First-principles data

Task: estimate the ωB97M-V//ωB97X-D3(BJ) result for the gas-phase dissociative electron attachment e⁻ + HfBr(NMe2)2 → Hf(NMe2)2 + Br⁻ (remark: not checked against measurements).
Answer: 0 K thermochemical limit for the reaction 1.16 eV

Q: What does B2GP-PLYP-D3(BJ)//ωB97X-D3(BJ) give for the gas-phase dissociative ionization e⁻ + n-C4H10 → nPr + CH3⁺ + 2 e⁻ (parent molecule: butane) (remark: this method's mean absolute error is over its lab check's limit)?
A: The 0 K thermochemical limit for the reaction is 13.43 eV.

Q: What does CCSD(T)//ωB97X-D3(BJ) give for dissociative electron ionisation of an isolated CdBr<sub>2</sub> molecule giving neutral CdBr, Br⁺ and 2 outgoing electrons (remark: not checked against measurements)?
A: The 0 K thermochemical limit for the reaction is 15.07 eV.

Task: estimate the ωB97M-V//ωB97X-D3(BJ) result for the gas-phase dissociative ionization e⁻ + Al(iPr)Cl → AlCl + iPr⁺ + 2 e⁻ (remark: not checked against measurements).
Answer: 0 K thermochemical limit for the reaction 8.15 eV

Q: What does B2GP-PLYP-D3(BJ)//ωB97X-D3(BJ) give for the gas-phase dissociative electron attachment e⁻ + CF2=CH → CF2⁻ + CH (parent molecule: 2,2-difluorovinyl radical) (remark: not checked against measurements)?
A: The 0 K thermochemical limit for the reaction is 4.69 eV.

Task: estimate the ωB97M-V//ωB97X-D3(BJ) result for dissociative electron ionisation of an isolated SbO<sub>2</sub> molecule giving neutral SbO, O⁺ and 2 outgoing electrons (remark: not checked against measurements).
Answer: 0 K thermochemical limit for the reaction 16.81 eV

Task: estimate the B2GP-PLYP-D3(BJ)//ωB97X-D3(BJ) result for the gas-phase ion-pair formation e⁻ + ZnCl2(SMe2) → ZnCl2⁻ + Me2S⁺ + e⁻ (remark: not checked against measurements).
Answer: 0 K thermochemical limit for the reaction 8.24 eV

Task: estimate the ωB97M-V//ωB97X-D3(BJ) result for dissociative electron attachment to gas-phase ScH<sub>2</sub>(OH) yielding H⁻ and ScH(OH) (remark: not checked against measurements).
Answer: 0 K thermochemical limit for the reaction 2.33 eV

Task: estimate the r²SCAN-D4//ωB97X-D3(BJ) result for the gas-phase ion-pair formation e⁻ + WCpH2 → WH2⁺ (rearranged) + Cp⁻ + e⁻ (remark: not checked against measurements; a ground state's spin is unsure).
Answer: 0 K thermochemical limit for the reaction 10.76 eV

Q: What does PBE0-D3(BJ)//ωB97X-D3(BJ) give for the C<sub>6</sub>H<sub>6</sub>⁺ + Ru(C<sub>6</sub>H<sub>6</sub>) + 2e⁻ fragmentation channel of gas-phase Ru(C<sub>6</sub>H<sub>6</sub>)<sub>2</sub> under electron impact (remark: not checked against measurements)?
A: The 0 K thermochemical limit for the reaction is 10.96 eV.

Q: What does r²SCAN-D4//ωB97X-D3(BJ) give for gas-phase dissociative attachment (e + W(CO)<sub>4</sub>(N<sub>2</sub>) → N<sub>2</sub> + W(CO)<sub>4</sub>⁻) (remark: not checked against measurements)?
A: The 0 K thermochemical limit for the reaction is -0.98 eV.

Q: What does r²SCAN-D4//ωB97X-D3(BJ) give for the gas-phase dissociative electron attachment e⁻ + GaMe(NHMe) → GaMe + NHMe⁻ (remark: not checked against measurements)?
A: The 0 K thermochemical limit for the reaction is 1.60 eV.